Compound  Case  Functional  Remark  Average nearest-neighbour interatomic distance [Å]
pyrite cobalt disulphide  FM ordering  DFT-PBEsol  doubtful  2.206